{"formula": "Ruddlesden-Popper SrGd2Al2O7", "case": "neutral Gd-on-Sr antisite defect, 48 atoms/cell", "xc": "PBEsol", "net spin moment of the cell [μB]": 62, "largest spin moment on one atom [μB]": 6.785}